Calculated properties

When a vertical MoTeS/MoSe2 heterostructure of monolayers is calculated with HSE06 with r²SCAN's spin-orbit shift, the theoretical E_g(MoSe2) is 1.79 eV and the theoretical E_g(MoTeS) is 1.49 eV. We ran r²SCAN+rVV10 on RbErO2(0001) on top of Sr2NI(0001) and found that its ideal work of separation (W_sep) is 0.185 J m-2, its shortest nearest-neighbour distance across the interface is 3.68 angstrom and its dipole potential step across the interface is -2.17 eV. We ran r²SCAN+rVV10 on I4/mmm In(101) on I4/mmm Ba2ZnN2(110) and found that its shortest nearest-neighbour distance across the interface is 2.40 angstrom and its dipole potential step across the interface is 1.82 eV. We ran r²SCAN with HSE06's edges on In2RhRu2Hf in P4/mmm (partner: GaN(10-10)) and found that its Φ_Bn on GaN(10−10) (r2SCAN, HSE06 band edges) is 1.32 eV and its hole injection barrier E_F − E_VBM at the junction with GaN(10−10) (r2SCAN, HSE06-corrected band edges) is 1.88 eV. When chalcopyrite CaGeN2 is calculated with r2SCAN meta-GGA, the theoretical energy band gap is 3.29 eV. We ran r2SCAN meta-GGA on Re4YSi2 in Cmmm and found that its bulk modulus K is 193 GPa. When Ta4CuNa3O12 in R3 is calculated with r2SCAN meta-GGA, the bulk modulus K is 165 GPa. When a HfO2(010) [Pbca]/AlGaN2(100) [wurtzite (11-20)] junction is calculated with r²SCAN+rVV10 with HSE06 band edges, the VBO (HfO2 − AlGaN2) is -1.30 eV and the CBO (HfO2 − AlGaN2) is 0.324 eV. When Co2CaO4 in Cmcm is calculated with r2SCAN meta-GGA (remark: the magnetic order is undecided), the magnetic moment per atom is 0.00 μ_B/atom. We ran r²SCAN+rVV10 on KMgF3(100) on top of Ge(110), coincidence cell 3 and found that its ideal work of separation (W_sep) is 0.252 J m-2, its shortest nearest-neighbour distance across the interface is 2.96 angstrom and its dipole potential step across the interface is 0.0541 eV. We ran r²SCAN+rVV10 with HSE06 band edges on a SrCl2(111)/Bi2Se3(0001) junction and found that its VBO (SrCl2 − Bi2Se3) is -2.37 eV and its CBO (SrCl2 − Bi2Se3) is 4.06 eV. When NaSi2N3 in P31 is calculated with r2SCAN meta-GGA, the density ρ is 3.21 g/cc, the formation energy with respect to competing phases is 210 meV atom⁻¹ and the atomization energy per atom is 5.14 eV/atom. When BaAg2(011) on top of Ti5Si4(100) is calculated with r²SCAN+rVV10, the ideal work of separation (W_sep) is 1.72 J m-2, the shortest nearest-neighbour distance across the interface is 2.51 angstrom and the ΔΦ (BaAg2 relative to Ti5Si4) is -1.56 eV. We ran r²SCAN+rVV10 on a Ga(010)/W-terminated WC(0001) stack and found that its separation work is 3.21 J m-2, its Young's contact angle is 0 ° and its interfacial distance is 2.11 angstrom. When a CuAlTe2(001)/cubic CuI(100) junction, coincidence cell 2 is calculated with r²SCAN+rVV10 with HSE06 band edges, the VBO (CuAlTe2 − CuI) is 0.00540 eV and the CBO (CuAlTe2 − CuI) is -0.439 eV. When a LiF(100)/KBr(100) junction is calculated with r²SCAN+rVV10 with HSE06 band edges, the VBO (LiF − KBr) is -2.75 eV and the CBO (LiF − KBr) is 3.58 eV. We ran r2SCAN meta-GGA on the Rh2Si/BeTe(110) interface and found that its interfacial energy γ is 1.07 J m-2. We ran r²SCAN+rVV10 on NaCl(100) on top of ZnSnAs2(100) and found that its ideal work of separation (W_sep) is 0.125 J m-2, its shortest nearest-neighbour distance across the interface is 3.27 angstrom and its dipole potential step across the interface is 0.0249 eV. When Fm-3m K2S(110) on Immm CsS(101), fit 2 is calculated with r²SCAN+rVV10 with HSE06 band edges, the VBO (K2S − CsS) is -0.277 eV and the CBO (K2S − CsS) is 0.375 eV. When Ti(0001) on top of PbBr2(001) is calculated with r²SCAN+rVV10, the shortest nearest-neighbour distance across the interface is 2.54 angstrom and the dipole potential step across the interface is 0.668 eV. When palladium dioxide (PdO2) in Pnnm is calculated with r2SCAN meta-GGA, the magnetic moment per atom is 0.00 μ_B/atom. When V9Nb2TiB8C4 in Cmmm is calculated with r2SCAN meta-GGA, the E_form is -0.81 eV/atom. We ran r²SCAN+rVV10 with HSE06 band edges on P63mc InN(10-10) on R-3m LaSb5O12(10-11) and found that its VBO (InN − LaSb5O12) is 0.614 eV and its CBO (InN − LaSb5O12) is -3.41 eV. We ran r²SCAN+rVV10 on Ibam SiS2(110) on F-43m AlAs(110) and found that its ideal work of separation (W_sep) is 0.234 J m-2, its shortest nearest-neighbour distance across the interface is 2.67 angstrom and its dipole potential step across the interface is -0.789 eV.